Calculated properties

## Ta$_{5}$Si$_{6}$ (space group #127)
r2SCAN results
calculated density: 10.71 g/cm^3
cohesive energy per atom: 6.52 eV atom⁻¹
density of states at the Fermi level: 0.282 per eV per atom

## CPN$_{3}$ (space group #155)
r²SCAN+rVV10 results
mean atomic volume: 10.1 A^3/atom

## Sr$_{3}$Au$_{2}$O$_{4}$ (space group #12)
r2SCAN results
calculated density: 7.43 g/cm^3
formation energy with respect to competing phases: 68 meV/atom
cohesive energy per atom: 4.66 eV atom⁻¹

## LaSc$_{3}$Si$_{3}$ (space group #161)
r2SCAN results
calculated density: 3.87 g/cm^3
formation energy with respect to competing phases: 144 meV/atom
cohesive energy per atom: 4.98 eV atom⁻¹
density of states at the Fermi level: 0.07 per eV per atom